DFT results

Crystal; Symmetry; System; Method; Ionisation energy [eV]
Zn3Se2Te (100); I-4m2, No. 119; 4.1 Å film; N12; 5.24